First-principles data

crystal & case & theory & remark & lowest harmonic frequency in the band [cm⁻¹] & harmonic vibrational frequency of the band's highest mode [cm⁻¹] \\
\hline
clean (2 × 1) Si(001) surface & band of the bend of SiH bonded to three Si (2 modes per cell) at the reacting site after the step H2O(g) → OH* + H* (at the two atoms of one dimer (bare Si and bare Si)), 2.4 nm² per periodic cell & r2SCAN+rVV10 & the product may have lower forms & 594 & 620 \\
hydroxylated α-Al2O3(0001) (15.3 bridging OH/nm²) & band of the bend of OH bonded to two Al (mixed with the bend of OH bonded to two Al and Hf; the 2nd highest in wavenumber of 4 such; 2 modes per cell) at the reacting site after the step O-H* + O-HfCl3* → (O)2HfCl2* + HCl (earlier: HfCl4 binds at O-H and loses Cl as HCl), 1.4 nm² per periodic cell & r2SCAN+rVV10 & such values missed their lab check in r2SCAN+rVV10; the product may have lower forms & 928 & 943 \\
bare α-quartz SiO2(0001), closed by siloxane bridges & band of the rock of CH2 bonded to C and N (mixed with the rock of CH3 bonded to C; 2 modes per cell) at the reacting site after the step Hf(NEtMe)4 → Hf(NEtMe)3* + NEtMe*, 1.4 nm² per periodic cell & r2SCAN+rVV10 & such values missed their lab check in r2SCAN+rVV10; the product may have lower forms & 801 & 829 \\
(2×1)-reconstructed Ge(100) surface with each dimer capped by one OH and one H and all OH on the same side of the row & band of the O-H stretch of OH bonded to Ge (3 modes per cell) at the reacting site before the step O-H* + MoO2Cl2 → O-MoO2Cl* + HCl, 1.3 nm² per periodic cell & r2SCAN+rVV10 & - & 3752 & 3762 \\